[GFN1-xTB (tight binding)] wurtzite GaAs in P63mc, +0.75% uniaxial strain along [0001]: E_strained − E_unstrained = 0.456 meV per atom, uniaxial stress (tension positive) = 0.797 GPa
[Stillinger-Weber (force field)] trigonal CdHg5Te6 in P31m, +0.75% shear strain between [1-100] and [0001] (remark: doubtful: the cell may not be fully relaxed): E_strained − E_unstrained = 0.087 meV per atom